First-principles data

Cs5HI4 (space group P4/m), (121) surface, against: Si by band alignment in G0W0 (on r2SCAN's bands) (remark: about 0.6 eV more on a face of like energy; the crystal distorts in a learned potential) -> CBO vs Si (G0W0, most stable face) 4.45 eV
(111̄) LiPrO₂ surface (space group P2₁/c), against: Si by band alignment in G0W0 (on r2SCAN's bands) (remark: about 0.4 eV less on a face of like energy; 4f levels left out) -> CBO vs Si (G0W0, most stable face) 4.88 eV
(100) SrPr₂Sc₂O₇ surface (space group Cmc2₁), against: Si by band alignment in G0W0 (on r2SCAN's bands) (remark: from the mean of two faces 0.5 eV apart; about 0.4 eV more on a face of like energy; 4f levels left out) -> CBO vs Si (G0W0, most stable face) 4.97 eV